- α-quartz SiO2 (space group P3221), Sn on Si's site next to a vacancy of Si, charge 0: r²SCAN QTAIM charge of a single Si atom 4.5 Å away from the defect centre 3.23 e, QTAIM charge of a single O atom 4.5 Å away from the defect centre -1.61 e